First-principles data

WMn3Co4P4 (tungsten manganese cobalt phosphide) (No. 6) ((100) in-plane biaxial strain of +1.5%) was studied in DFT (PBE), where its maximum first-shell Co–neighbour separation r_max equals 2.752 angstrom and its strain component in the direction normal to (100) equals -1.339 %.
Within DFT (PBEsol), Sn3SiGe2 (No. 44) ((001) in-plane biaxial strain of +1%) is found to have a computed VBM–CBM gap of 0.00 eV.